Computed values

At the r2SCAN+rVV10 level, the reaction O-HfBr3* + H2O + H2O → O-HfBr2(OH)* + HBr + H2O (co-reactant's ligand exchange; following O-H* + HfBr4 → O-HfBr3* + HBr; the grafted Hf is bonded to one O and one OH of the surface) on α-cristobalite SiO2(101) with 4.9 single silanols per nm² (1.63 nm² cell) (remark: this method missed its lab check on barriers; a lower path may exist; the products lie above the transition state; the saddle covers only part of the step) shows an activation barrier (from the adsorbed state) of 1.23 eV, a transition-state energy (relative to the separated reactants) of -0.66 eV and an overall barrier (largest rise from any state to a later one, desorption included) of 2.10 eV.